DFT results

| crystal | symmetry | system | functional | result |
|---|---|---|---|---|
| BaSCl | C2/m | - | sX-LDA | calculated smallest direct gap 2.943 eV |
| LiNCO | R3m | - | PBEsol | calculated smallest direct gap 4.808 eV |
| La2TaNbN4O2 | Pm | on the lattice of Y2TaNbN4O2 | HSE06 | calculated smallest direct gap 3.194 eV; hole effective mass (harmonic mean over directions) 1.123 m0 |
| Sr4Al6O12Te | I-43m | - | mBJ | calculated smallest direct gap 4.996 eV |
| C4H9PO4Se | Pc | at 4 GPa | DD-r2SCANH | calculated smallest direct gap 6.761 eV |
| Pt3S2Te2Se2 | - | two-dimensional (2D) nanosheet, +2% biaxial strain in its plane | PBE0@PBE | calculated smallest direct gap 2.094 eV |
| C13H12Cl2N2OZn | P-1 | at 2 GPa | revPBE0 | calculated smallest direct gap 3.746 eV |
| BaCa2MgSnSiO8 | P3 | - | HSE06 | calculated smallest direct gap 5.018 eV |